Computed values

KLiMnI4 in I-4 by r2SCAN+U+rVV10 → potassium 3p occupation number per atom 6.0, normalized first moment of the occupied K 3p projected density of states about the VBM -12.93 eV, manganese 3d occupation number per atom 5.3, normalized first moment of the occupied Mn 3d projected density of states about the VBM -3.78 eV, iodine 5p occupation number per atom 5.6, normalized first moment of the occupied I 5p projected density of states about the VBM -1.39 eV